formula & symmetry & case & method & remark & result \\
\hline
delafossite CuInO2 & R-3m & -1% biaxial strain in the (0001) plane & PBE & doubtful & average of the two in-plane principal stresses (tension taken as positive) -1.780 GPa \\
InGaAlN3 & Cm & +1.5% biaxial strain in the (001) plane & PBEsol & - & average electron effective mass 0.15 m₀ \\